Simulation summary

crystal & theory & energy relative to the starting structure [eV] \\
\hline
Si: silicon with 3 O and 1 Si added, structure 4c529a & PBEsol & -1.31 \\